| compound | symmetry | functional | average net Bader charge per Zr atom [e] | average net Bader charge per Co atom [e] | average net Bader charge per Ga atom [e] |
|---|---|---|---|---|---|
| Zr4Co7Ga6 | Im-3m | r2SCAN | 1.57 | -0.54 | -0.42 |